DFT results

Calculations on cerussite (PbCO3) [Pnma] with hybrid DFT (HSE06) yield a calculated smallest direct band-gap energy E_g,dir of 4.58 eV. When PbCO3 (Pnma) is measured, the band gap is 4.4 eV.
Calculations on CdIn₄Sb₄Se [R3m, no. 160] with hybrid DFT (HSE06) yield a calculated smallest direct band-gap energy E_g,dir of 0.32 eV.